Relaxed structures from a DFT study of Cu on Si's site at the 90° Shockley partial in Si (Fd-3m)

They can include metastable forms and reference structures, such as a clean host or a free molecule. Learned potentials proposed many of the starting structures, and made any amorphous part.

The defect in the dipole's cell (CuSi575, net moment 1 μB), relaxed in r2SCAN:
576
Lattice="18.8602 -18.9094 0.0129 21.0645 18.9094 -0.0214 0 0 15.3992" pbc="T T T"
Si 19.648 -16.152 0.02
Si 21.834 -15.346 0.019
Si 15.059 -13.022 0.01
Si 21.739 -12.988 0.013
Si 17.282 -12.213 0.011
Si 23.924 -12.155 0.012
Si 17.255 -9.849 0.01
Si 23.902 -9.812 0.008
Si 19.482 -9.057 0.009
Si 19.517 -6.696 0.01
Si 26.135 -6.682 0.001
Si 8.26 -5.892 0.007
Si 15.063 -5.911 0.003
Si 21.746 -5.901 0.008
Si 28.348 -5.907 0.024
Si 28.4 -3.556 0.03
Si 34.832 -3.645 0.001
Si 15.165 -3.541 0.003
Si 21.852 -3.543 0.009
Si 3.687 -2.758 0.02
Si 17.438 -2.763 0.005
Si 24.086 -2.747 0.003
Si 17.734 -0.411 0.013
Si 1.093 0.395 0.032
Si 19.972 0.395 -0.004
Si 20.247 2.746 0.007
Si 34.05 2.658 0.018
Si 7.341 2.793 0.001
Si 13.74 2.896 0.017
Si 22.493 3.544 0.007
Si 36.244 3.528 0.007
Si 15.948 3.608 0.007
Si 29.329 5.783 -0.004
Si 16.009 5.944 0.01
Si 22.605 5.902 0.003
Si 18.221 6.71 0.003
Si 24.848 6.681 0.004
Si 24.885 9.046 0.002
Si 11.642 9.074 -0.009
Si 18.246 9.055 0.006
Si 13.846 9.839 0.025
Si 20.454 9.846 -0.001
Si 27.121 9.829 0.011
Si 20.426 12.201 -0.001
Si 27.102 12.203 0
Si 16.031 12.933 -0.005
Si 22.634 12.993 -0.005
Si 22.545 15.351 -0.006
Si 18.13 16.118 -0.003
Si 30.613 -2.803 0.147
Si 3.357 -0.398 0.081
Si 7.634 0.428 0.07
Si 13.829 12.175 0.058
Si 13.348 0.612 0.263
Si 31.206 -0.561 0.682
Si 11.134 0.617 1.255
Si 33.393 -0.616 1.692
Si 11.721 -3.435 1.803
Si 10.576 2.87 1.759
Si 16.337 -16.156 1.948
Si 18.533 -15.348 1.947
Si 18.419 -12.993 1.936
Si 25.024 -12.954 1.923
Si 13.886 -12.274 1.932
Si 20.627 -12.198 1.935
Si 13.887 -9.88 1.925
Si 20.596 -9.842 1.932
Si 27.187 -9.809 1.907
Si 9.428 -9.066 1.931
Si 16.126 -9.073 1.937
Si 29.404 -9.082 1.927
Si 22.804 -9.039 1.934
Si 29.401 -6.76 1.934
Si 9.436 -6.656 1.923
Si 16.164 -6.696 1.94
Si 22.835 -6.689 1.932
Si 18.411 -5.912 1.937
Si 25.051 -5.902 1.927
Si 11.686 -5.839 1.865
Si 25.144 -3.55 1.928
Si 4.839 -3.535 1.949
Si 18.517 -3.548 1.941
Si 33.766 -2.907 1.943
Si 20.768 -2.753 1.931
Si 14.056 -2.708 1.907
Si 21.039 -0.401 1.917
Si 27.619 -0.42 1.886
Si 23.307 0.391 1.869
Si 37.735 0.397 1.93
Si 23.593 2.741 1.925
Si 4.08 2.762 1.934
Si 16.958 2.756 1.938
Si 32.72 3.358 1.907
Si 19.184 3.545 1.935
Si 25.876 3.498 1.927
Si 6.229 3.612 1.905
Si 12.708 3.734 1.921
Si 32.711 5.773 1.909
Si 19.289 5.9 1.93
Si 25.969 5.869 1.919
Si 12.729 6.043 1.931
Si 28.235 6.612 1.943
Si 14.943 6.746 1.935
Si 21.513 6.697 1.928
Si 8.341 6.776 1.862
Si 28.26 9.015 1.927
Si 14.949 9.075 1.947
Si 21.552 9.056 1.927
Si 17.152 9.845 1.932
Si 23.776 9.846 1.925
Si 17.123 12.186 1.934
Si 23.757 12.21 1.923
Si 19.316 12.982 1.927
Si 25.98 13.008 1.924
Si 19.226 15.33 1.925
Si 21.409 16.14 1.92
Si 21.102 18.499 1.934
Si 31.59 -5.985 2.015
Si 27.361 -2.774 1.959
Si 7.063 -2.709 1.955
Si 14.527 -0.377 2.009
Si 4.487 0.415 2.001
Si 16.744 0.399 1.961
Si 30.35 2.654 1.965
Si 31.577 -3.653 2.089
Si 6.799 -0.34 2.106
Si 29.818 0.35 2.32
Si 11.234 -0.345 3.461
Si 34.278 0.336 3.699
Si 9.468 3.688 3.695
Si 26.089 -9.062 3.84
Si 12.773 -9.044 3.843
Si 12.792 -6.643 3.822
Si 24.078 -2.755 3.85
Si 10.662 -2.655 3.751
Si 24.297 -0.401 3.825
Si 36.585 -0.422 3.796
Si 26.516 0.375 3.778
Si 33.978 2.698 3.819
Si 13.679 2.784 3.828
Si 36.207 3.524 3.833
Si 22.618 5.904 3.847
Si 9.447 6.014 3.765
Si 31.603 6.618 3.844
Si 24.864 6.686 3.843
Si 24.905 9.06 3.843
Si 27.147 9.854 3.846
Si 27.148 12.247 3.841
Si 22.623 12.985 3.846
Si 22.528 15.34 3.844
Si 18.118 16.141 3.844
Si 19.654 -16.147 3.872
Si 21.838 -15.341 3.871
Si 15.061 -13.019 3.854
Si 21.733 -12.99 3.861
Si 17.284 -12.219 3.859
Si 23.925 -12.19 3.857
Si 10.544 -9.886 3.856
Si 17.26 -9.854 3.857
Si 23.89 -9.846 3.855
Si 19.485 -9.062 3.857
Si 19.521 -6.702 3.856
Si 26.094 -6.734 3.852
Si 28.309 -6.027 3.857
Si 15.053 -5.877 3.862
Si 21.746 -5.903 3.856
Si 8.325 -5.815 3.858
Si 28.335 -3.72 3.867
Si 34.828 -3.618 3.893
Si 15.127 -3.499 3.869
Si 21.851 -3.548 3.853
Si 8.315 -3.397 3.851
Si 3.662 -2.765 3.864
Si 17.42 -2.746 3.867
Si 3.346 -0.405 3.872
Si 17.719 -0.395 3.923
Si 1.117 0.405 3.852
Si 13.429 0.424 3.901
Si 19.99 0.394 3.875
Si 20.258 2.746 3.858
Si 26.977 2.704 3.87
Si 7.296 2.894 3.857
Si 22.506 3.541 3.851
Si 15.894 3.557 3.857
Si 29.347 5.815 3.899
Si 15.984 5.91 3.86
Si 18.201 6.687 3.852
Si 11.639 6.781 3.852
Si 18.234 9.036 3.852
Si 11.635 9.103 3.86
Si 13.85 9.832 3.876
Si 20.442 9.836 3.852
Si 13.837 12.158 3.909
Si 20.417 12.191 3.851
Si 16.024 12.952 3.868
Si 30.468 -2.853 4.032
Si 29.318 3.419 3.952
Si 7.708 0.604 4.122
Si 29.911 -0.603 4.537
Si 9.911 0.608 5.123
Si 27.696 -0.6 5.531
Si 10.444 2.854 5.627
Si 11.712 -3.442 5.737
Si 33.42 -0.431 5.724
Si 37.711 0.392 5.712
Si 8.354 6.755 5.715
Si 21.114 18.508 5.746
Si 16.297 -16.16 5.786
Si 18.507 -15.359 5.792
Si 18.411 -13 5.789
Si 25.021 -12.94 5.796
Si 13.936 -12.215 5.78
Si 20.62 -12.208 5.788
Si 20.586 -9.852 5.786
Si 13.913 -9.839 5.768
Si 27.193 -9.82 5.762
Si 9.428 -9.058 5.784
Si 16.148 -9.054 5.78
Si 22.794 -9.056 5.78
Si 29.397 -9.054 5.796
Si 9.435 -6.656 5.782
Si 16.181 -6.686 5.777
Si 22.818 -6.71 5.783
Si 29.397 -6.731 5.806
Si 31.6 -5.987 5.848
Si 18.425 -5.908 5.781
Si 25.029 -5.936 5.778
Si 11.682 -5.84 5.761
Si 4.825 -3.551 5.777
Si 25.094 -3.6 5.781
Si 18.534 -3.548 5.78
Si 27.303 -2.884 5.773
Si 20.784 -2.751 5.781
Si 33.71 -2.793 5.79
Si 7.035 -2.714 5.769
Si 14.018 -2.7 5.818
Si 21.065 -0.401 5.792
Si 4.329 0.408 5.822
Si 16.585 0.406 5.847
Si 23.305 0.404 5.774
Si 16.943 2.75 5.785
Si 4.085 2.773 5.783
Si 23.594 2.754 5.779
Si 19.176 3.538 5.777
Si 25.869 3.53 5.778
Si 32.855 3.502 5.782
Si 6.239 3.634 5.801
Si 12.655 3.589 5.755
Si 12.698 5.936 5.763
Si 19.286 5.897 5.776
Si 25.964 5.895 5.774
Si 32.779 5.874 5.769
Si 14.908 6.705 5.784
Si 21.512 6.688 5.771
Si 28.221 6.664 5.795
Si 14.93 9.048 5.8
Si 21.551 9.047 5.772
Si 28.254 9.048 5.778
Si 17.142 9.814 5.778
Si 23.776 9.836 5.768
Si 17.124 12.153 5.776
Si 23.753 12.2 5.766
Si 19.308 12.985 5.772
Si 25.973 12.995 5.763
Si 19.224 15.341 5.769
Si 21.411 16.145 5.768
Si 31.579 -3.663 5.908
Si 6.536 -0.377 5.882
Si 14.263 -0.337 5.947
Si 30.629 2.684 5.88
Si 31.236 0.38 6.184
Si 9.819 -0.375 7.308
Si 26.779 0.345 7.549
Si 10.412 -2.686 7.596
Si 24.456 -0.403 7.645
Si 34.525 0.369 7.609
Si 9.465 3.68 7.587
Si 9.439 6.005 7.642
Si 19.647 -16.151 7.715
Si 21.833 -15.346 7.718
Si 15.068 -13.004 7.713
Si 21.737 -12.989 7.714
Si 17.289 -12.207 7.715
Si 23.922 -12.156 7.713
Si 10.547 -9.875 7.713
Si 17.26 -9.841 7.712
Si 23.899 -9.814 7.709
Si 12.783 -9.062 7.696
Si 19.486 -9.053 7.712
Si 26.106 -9.029 7.687
Si 12.814 -6.676 7.674
Si 19.521 -6.692 7.712
Si 26.13 -6.688 7.703
Si 8.263 -5.892 7.708
Si 15.069 -5.902 7.705
Si 21.749 -5.899 7.71
Si 28.342 -5.916 7.727
Si 28.39 -3.57 7.737
Si 34.817 -3.639 7.684
Si 8.191 -3.517 7.698
Si 15.169 -3.535 7.704
Si 21.857 -3.54 7.711
Si 3.688 -2.758 7.718
Si 17.442 -2.758 7.705
Si 24.093 -2.746 7.704
Si 17.738 -0.408 7.714
Si 36.734 -0.416 7.665
Si 1.096 0.396 7.729
Si 19.977 0.396 7.696
Si 20.249 2.747 7.703
Si 27.018 2.706 7.669
Si 34.008 2.701 7.717
Si 7.342 2.792 7.701
Si 13.738 2.896 7.717
Si 29.328 3.443 7.749
Si 22.495 3.544 7.7
Si 36.221 3.54 7.706
Si 15.945 3.609 7.707
Si 29.351 5.836 7.709
Si 16.008 5.945 7.708
Si 22.606 5.903 7.698
Si 31.605 6.633 7.696
Si 11.642 6.75 7.685
Si 18.219 6.709 7.703
Si 24.847 6.683 7.696
Si 24.887 9.049 7.697
Si 11.64 9.074 7.694
Si 18.246 9.054 7.705
Si 13.844 9.839 7.729
Si 20.454 9.847 7.697
Si 27.12 9.838 7.7
Si 20.426 12.201 7.694
Si 27.102 12.209 7.693
Si 16.024 12.938 7.689
Si 22.634 12.994 7.693
Si 22.545 15.352 7.691
Si 18.112 16.13 7.691
Si 3.359 -0.398 7.78
Si 7.636 0.428 7.77
Si 13.824 12.175 7.764
Si 30.602 -2.831 7.871
Si 13.348 0.612 7.963
Si 31.138 -0.585 8.381
Si 11.135 0.617 8.956
Si 33.353 -0.618 9.363
Si 11.721 -3.433 9.506
Si 10.576 2.869 9.46
Si 16.335 -16.158 9.634
Si 18.533 -15.348 9.641
Si 18.419 -12.993 9.639
Si 25.025 -12.953 9.623
Si 13.888 -12.27 9.637
Si 20.627 -12.197 9.638
Si 13.888 -9.877 9.629
Si 20.597 -9.841 9.634
Si 27.188 -9.807 9.609
Si 9.429 -9.059 9.643
Si 16.128 -9.071 9.639
Si 29.404 -9.077 9.631
Si 22.805 -9.037 9.636
Si 29.403 -6.754 9.64
Si 9.437 -6.651 9.63
Si 16.165 -6.694 9.641
Si 22.838 -6.686 9.635
Si 18.412 -5.911 9.638
Si 25.054 -5.897 9.629
Si 11.687 -5.835 9.57
Si 4.839 -3.535 9.646
Si 18.519 -3.546 9.641
Si 25.148 -3.546 9.633
Si 33.76 -2.905 9.627
Si 20.771 -2.751 9.632
Si 14.057 -2.707 9.609
Si 21.048 -0.4 9.616
Si 27.617 -0.408 9.599
Si 23.32 0.393 9.569
Si 37.728 0.395 9.61
Si 23.601 2.744 9.612
Si 4.081 2.762 9.632
Si 16.958 2.756 9.635
Si 32.719 3.37 9.64
Si 19.184 3.545 9.631
Si 25.885 3.504 9.605
Si 6.23 3.612 9.604
Si 12.708 3.733 9.622
Si 32.711 5.784 9.621
Si 19.29 5.9 9.627
Si 25.968 5.878 9.609
Si 12.73 6.042 9.631
Si 14.944 6.744 9.635
Si 21.513 6.697 9.624
Si 28.22 6.657 9.629
Si 8.342 6.777 9.563
Si 28.253 9.044 9.621
Si 14.95 9.073 9.646
Si 21.552 9.056 9.624
Si 17.152 9.846 9.629
Si 23.776 9.847 9.621
Si 17.122 12.187 9.626
Si 23.757 12.211 9.62
Si 19.315 12.983 9.62
Si 25.98 13.008 9.622
Si 19.224 15.332 9.611
Si 21.407 16.14 9.614
Si 21.097 18.498 9.624
Si 31.593 -5.984 9.73
Si 27.364 -2.763 9.662
Si 7.063 -2.709 9.655
Si 14.528 -0.376 9.709
Si 4.489 0.415 9.7
Si 16.744 0.4 9.661
Si 31.575 -3.653 9.812
Si 6.8 -0.341 9.806
Si 30.35 2.69 9.775
Si 29.808 0.382 10.04
Si 11.234 -0.344 11.162
Si 34.292 0.297 11.37
Si 9.468 3.688 11.395
Si 12.765 -9.057 11.547
Si 26.1 -9.043 11.541
Si 12.789 -6.651 11.526
Si 10.661 -2.654 11.453
Si 24.307 -0.394 11.53
Si 36.598 -0.436 11.482
Si 1.116 0.403 11.544
Si 26.526 0.397 11.492
Si 34.014 2.65 11.505
Si 13.681 2.784 11.528
Si 22.506 3.541 11.54
Si 36.227 3.509 11.531
Si 22.617 5.905 11.544
Si 9.448 6.014 11.464
Si 24.861 6.688 11.538
Si 18.236 9.037 11.55
Si 24.903 9.062 11.541
Si 20.444 9.835 11.55
Si 27.143 9.861 11.548
Si 20.418 12.19 11.546
Si 27.145 12.251 11.543
Si 22.624 12.983 11.544
Si 22.527 15.339 11.539
Si 18.129 16.131 11.538
Si 19.657 -16.147 11.566
Si 21.84 -15.338 11.569
Si 15.051 -13.038 11.557
Si 21.738 -12.986 11.561
Si 17.277 -12.226 11.563
Si 23.931 -12.182 11.557
Si 10.541 -9.905 11.567
Si 17.255 -9.861 11.559
Si 23.899 -9.835 11.556
Si 19.482 -9.065 11.559
Si 19.519 -6.704 11.558
Si 26.114 -6.708 11.553
Si 28.332 -5.983 11.562
Si 15.049 -5.883 11.564
Si 21.745 -5.902 11.557
Si 8.323 -5.812 11.562
Si 28.369 -3.659 11.575
Si 34.835 -3.62 11.576
Si 15.126 -3.502 11.57
Si 21.852 -3.547 11.554
Si 8.314 -3.395 11.553
Si 3.662 -2.767 11.562
Si 17.418 -2.748 11.567
Si 24.079 -2.748 11.551
Si 3.345 -0.406 11.569
Si 17.719 -0.396 11.622
Si 13.429 0.424 11.601
Si 19.99 0.394 11.573
Si 20.259 2.747 11.553
Si 26.96 2.738 11.564
Si 7.296 2.895 11.556
Si 15.896 3.556 11.557
Si 15.987 5.909 11.559
Si 29.304 5.852 11.576
Si 31.579 6.589 11.555
Si 18.203 6.687 11.551
Si 11.64 6.781 11.552
Si 11.637 9.103 11.56
Si 13.855 9.827 11.578
Si 13.843 12.151 11.611
Si 16.028 12.95 11.562
Si 29.26 3.493 11.727
Si 30.504 -2.762 11.753
Si 7.708 0.604 11.822
Si 29.969 -0.448 12.302
Si 9.91 0.608 12.824
Si 27.726 -0.551 13.254
Si 10.444 2.854 13.327
Si 11.71 -3.444 13.437
Si 33.491 -0.469 13.428
Si 37.718 0.383 13.406
Si 8.356 6.758 13.414
Si 21.12 18.505 13.442
Si 16.313 -16.17 13.485
Si 18.517 -15.362 13.491
Si 18.412 -13.004 13.488
Si 25.024 -12.938 13.495
Si 13.874 -12.308 13.48
Si 20.622 -12.207 13.487
Si 13.877 -9.901 13.468
Si 20.589 -9.851 13.485
Si 27.196 -9.816 13.46
Si 9.422 -9.065 13.485
Si 16.121 -9.09 13.48
Si 22.798 -9.051 13.48
Si 29.401 -9.049 13.494
Si 9.432 -6.66 13.483
Si 16.164 -6.711 13.477
Si 22.825 -6.703 13.482
Si 29.403 -6.723 13.504
Si 31.606 -5.98 13.542
Si 18.412 -5.922 13.48
Si 25.037 -5.921 13.477
Si 11.678 -5.844 13.461
Si 4.823 -3.553 13.479
Si 18.525 -3.559 13.479
Si 25.106 -3.582 13.48
Si 20.776 -2.757 13.48
Si 27.315 -2.843 13.475
Si 33.74 -2.823 13.495
Si 7.032 -2.712 13.469
Si 14.016 -2.702 13.518
Si 21.058 -0.406 13.49
Si 4.325 0.408 13.521
Si 16.585 0.405 13.545
Si 23.295 0.403 13.473
Cu 30.532 2.625 13.501
Si 16.946 2.749 13.484
Si 4.084 2.774 13.482
Si 23.574 2.755 13.477
Si 32.823 3.232 13.473
Si 19.18 3.538 13.476
Si 25.838 3.534 13.475
Si 6.239 3.635 13.5
Si 12.656 3.588 13.454
Si 32.691 5.702 13.468
Si 12.699 5.935 13.462
Si 19.287 5.897 13.476
Si 25.953 5.898 13.475
Si 14.911 6.702 13.485
Si 21.514 6.688 13.471
Si 28.207 6.672 13.498
Si 14.934 9.043 13.5
Si 21.552 9.047 13.472
Si 28.245 9.051 13.483
Si 17.145 9.814 13.477
Si 23.776 9.834 13.47
Si 17.127 12.154 13.474
Si 23.751 12.198 13.467
Si 19.314 12.979 13.471
Si 25.973 12.992 13.468
Si 19.23 15.333 13.467
Si 21.415 16.142 13.467
Si 31.593 -3.65 13.601
Si 6.533 -0.376 13.582
Si 14.262 -0.338 13.647
Si 31.422 0.51 13.94
Si 9.817 -0.375 15.008
Si 10.411 -2.686 15.294
Si 24.441 -0.406 15.346
Si 34.58 0.337 15.329
Si 26.754 0.352 15.256
Si 9.464 3.681 15.286
Si 9.44 6.005 15.341
Si 10.539 -9.909 15.402
Si 12.771 -9.083 15.391
Si 26.109 -9.024 15.385
Si 12.809 -6.69 15.37
Si 8.189 -3.516 15.396
Si 36.778 -0.431 15.376
Si 26.965 2.709 15.375
Si 29.258 3.384 15.351
Si 31.579 6.583 15.383
Si 11.643 6.75 15.382
